Computed values

GGA-PBE gives a neutral Ru vacancy in SrRuO3 (Cmcm) (30-atom cell, from the pure elements) an E_form of 2.22 eV.